Simulation summary

At the PBEsol ΔSCF on r²SCAN+rVV10 geometries level, a surface Ru atom (bonded to 9 Ru, and to Zr of the adsorbate; 0.1 Å below the adsorbate-free surface's top heavy atom) beside intact adsorbed ZrCl4 on pristine Ru(0001) (θ = 0.99 nm⁻²) (remark: its lab check passed, but had no case like this) shows a binding energy of the Ru 3d5/2 photoemission line (zero at the Fermi level, calibrated using one measured line) of 279.51 eV and a binding energy offset of the ruthenium 3d5/2 photoemission peak from the substrate's own peak of -0.48 eV.